Calculations on BiFeO4 in Cmmm with r2SCAN+U yield a bulk over shear modulus of 2.17, a longitudinal sound speed of 6.16 km/s, a transverse sound speed of 3.29 km/s, a mean sound speed of 3.67 km/s, a Debye temperature of 476 K and a minimum lattice thermal conductivity of 1.3 W/(m K).
With r2SCAN+U, we obtain for ScFeTeO6 in P4_2nm a bulk over shear modulus of 2.02, a longitudinal sound speed of 7.82 km/s, a transverse sound speed of 4.27 km/s, a mean sound speed of 4.76 km/s, a Debye temperature of 631 K and a minimum lattice thermal conductivity of 1.8 W/(m K).
Calculations on Mn3Pd12In in P4/mmm with DFT-r2SCAN (remark: metallic, and in good metals electrons carry most of the heat) yield a bulk over shear modulus of 3.17, a longitudinal sound speed of 4.63 km/s, a transverse sound speed of 2.18 km/s, a mean sound speed of 2.46 km/s, a Debye temperature of 296 K and a minimum lattice thermal conductivity of 0.82 W/(m K).
Calculations on Y6AsP3Se2 in C2/m with DFT-r2SCAN (remark: metallic, and in good metals electrons carry most of the heat) yield a bulk over shear modulus of 1.46, a longitudinal sound speed of 5.74 km/s, a transverse sound speed of 3.43 km/s, a mean sound speed of 3.80 km/s, a Debye temperature of 395 K and a minimum lattice thermal conductivity of 0.85 W/(m K).
With r2SCAN+rVV10, we obtain for ZrBaP2 in R-3m (remark: metallic, and in good metals electrons carry most of the heat) a bulk over shear modulus of 1.62, a longitudinal sound speed of 5.37 km/s, a transverse sound speed of 3.12 km/s, a mean sound speed of 3.46 km/s, a Debye temperature of 354 K and a minimum lattice thermal conductivity of 0.76 W/(m K).
Calculations on Ba2Ca3Sb4 in P21/c with r2SCAN+rVV10 yield a bulk over shear modulus of 1.47, a longitudinal sound speed of 3.78 km/s, a transverse sound speed of 2.26 km/s, a mean sound speed of 2.50 km/s, a Debye temperature of 230 K and a minimum lattice thermal conductivity of 0.44 W/(m K).
With r2SCAN+rVV10, we obtain for Sr2SiSe4 in Ama2 a bulk over shear modulus of 1.90, a longitudinal sound speed of 3.69 km/s, a transverse sound speed of 2.05 km/s, a mean sound speed of 2.29 km/s, a Debye temperature of 224 K and a minimum lattice thermal conductivity of 0.47 W/(m K).
With DFT-r2SCAN, we obtain for HfY6S8 in Fm-3m (remark: metallic, and in good metals electrons carry most of the heat) a bulk over shear modulus of 1.69, a longitudinal sound speed of 5.70 km/s, a transverse sound speed of 3.28 km/s, a mean sound speed of 3.65 km/s, a Debye temperature of 388 K and a minimum lattice thermal conductivity of 0.87 W/(m K).
With r2SCAN+rVV10, we obtain for InGeF5 in C2/m a bulk over shear modulus of 1.72, a longitudinal sound speed of 3.73 km/s, a transverse sound speed of 2.14 km/s, a mean sound speed of 2.37 km/s, a Debye temperature of 286 K and a minimum lattice thermal conductivity of 0.73 W/(m K).
Calculations on Ga2Ir2MgSc in P-3m1 with DFT-r2SCAN (remark: metallic, and in good metals electrons carry most of the heat) yield a bulk over shear modulus of 1.93, a longitudinal sound speed of 4.42 km/s, a transverse sound speed of 2.45 km/s, a mean sound speed of 2.73 km/s, a Debye temperature of 324 K and a minimum lattice thermal conductivity of 0.82 W/(m K).
With DFT-r2SCAN, we obtain for Cr12Ga2Zn3S24 in I-4m2 a bulk over shear modulus of 1.97, a longitudinal sound speed of 6.12 km/s, a transverse sound speed of 3.37 km/s, a mean sound speed of 3.75 km/s, a Debye temperature of 425 K and a minimum lattice thermal conductivity of 1.0 W/(m K).
With DFT-r2SCAN, we obtain for AgCuCa2 in Amm2 (remark: metallic, and in good metals electrons carry most of the heat) a bulk over shear modulus of 2.20, a longitudinal sound speed of 3.91 km/s, a transverse sound speed of 2.08 km/s, a mean sound speed of 2.33 km/s, a Debye temperature of 236 K and a minimum lattice thermal conductivity of 0.52 W/(m K).
With DFT-r2SCAN, we obtain for In2SiO5 in Pnnm a bulk over shear modulus of 2.42, a longitudinal sound speed of 6.02 km/s, a transverse sound speed of 3.10 km/s, a mean sound speed of 3.48 km/s, a Debye temperature of 426 K and a minimum lattice thermal conductivity of 1.2 W/(m K).
With DFT-r2SCAN, we obtain for Y2MnScS6 in P21/c a bulk over shear modulus of 2.17, a longitudinal sound speed of 5.81 km/s, a transverse sound speed of 3.10 km/s, a mean sound speed of 3.47 km/s, a Debye temperature of 378 K and a minimum lattice thermal conductivity of 0.90 W/(m K).
Calculations on Zn5Cu2Ir in I4/mmm with DFT-r2SCAN (remark: metallic, and in good metals electrons carry most of the heat) yield a bulk over shear modulus of 2.73, a longitudinal sound speed of 4.66 km/s, a transverse sound speed of 2.31 km/s, a mean sound speed of 2.59 km/s, a Debye temperature of 328 K and a minimum lattice thermal conductivity of 0.93 W/(m K).
Calculations on CaGa2Se4O12 in P-1 with DFT-r2SCAN yield a bulk over shear modulus of 1.79, a longitudinal sound speed of 4.96 km/s, a transverse sound speed of 2.81 km/s, a mean sound speed of 3.12 km/s, a Debye temperature of 393 K and a minimum lattice thermal conductivity of 1.1 W/(m K).
Calculations on InCaF3 in R3m with DFT-r2SCAN yield a bulk over shear modulus of 2.17, a longitudinal sound speed of 3.93 km/s, a transverse sound speed of 2.10 km/s, a mean sound speed of 2.34 km/s, a Debye temperature of 269 K and a minimum lattice thermal conductivity of 0.67 W/(m K).
Calculations on Zr4AlSnN2 in P-6m2 with DFT-r2SCAN (remark: metallic, and in good metals electrons carry most of the heat) yield a bulk over shear modulus of 1.63, a longitudinal sound speed of 6.43 km/s, a transverse sound speed of 3.74 km/s, a mean sound speed of 4.14 km/s, a Debye temperature of 482 K and a minimum lattice thermal conductivity of 1.2 W/(m K).
Calculations on Sn2RhNiLa in P4/nmm with DFT-r2SCAN (remark: metallic, and in good metals electrons carry most of the heat) yield a bulk over shear modulus of 2.32, a longitudinal sound speed of 4.50 km/s, a transverse sound speed of 2.35 km/s, a mean sound speed of 2.63 km/s, a Debye temperature of 284 K and a minimum lattice thermal conductivity of 0.68 W/(m K).
Calculations on Sc4AsSe2S in P2/m with DFT-r2SCAN (remark: metallic, and in good metals electrons carry most of the heat) yield a bulk over shear modulus of 1.63, a longitudinal sound speed of 5.95 km/s, a transverse sound speed of 3.46 km/s, a mean sound speed of 3.84 km/s, a Debye temperature of 423 K and a minimum lattice thermal conductivity of 0.98 W/(m K).
With DFT-r2SCAN, we obtain for Ni2SrSi2 in Cmcm (remark: metallic, and in good metals electrons carry most of the heat) a bulk over shear modulus of 1.52, a longitudinal sound speed of 5.23 km/s, a transverse sound speed of 3.10 km/s, a mean sound speed of 3.43 km/s, a Debye temperature of 390 K and a minimum lattice thermal conductivity of 0.93 W/(m K).
With DFT-r2SCAN, we obtain for Ba2MgUO6 in Fm-3m a bulk over shear modulus of 1.86, a longitudinal sound speed of 5.29 km/s, a transverse sound speed of 2.96 km/s, a mean sound speed of 3.29 km/s, a Debye temperature of 400 K and a minimum lattice thermal conductivity of 1.0 W/(m K).
With DFT-r2SCAN, we obtain for Mg3Pd2Zn7 in R-3m (remark: metallic, and in good metals electrons carry most of the heat) a bulk over shear modulus of 2.02, a longitudinal sound speed of 4.73 km/s, a transverse sound speed of 2.59 km/s, a mean sound speed of 2.88 km/s, a Debye temperature of 340 K and a minimum lattice thermal conductivity of 0.87 W/(m K).
Calculations on Cr2TaSe6 in C2/m with r2SCAN+rVV10 (remark: metallic, and in good metals electrons carry most of the heat) yield a bulk over shear modulus of 2.18, a longitudinal sound speed of 3.05 km/s, a transverse sound speed of 1.63 km/s, a mean sound speed of 1.82 km/s, a Debye temperature of 193 K and a minimum lattice thermal conductivity of 0.45 W/(m K).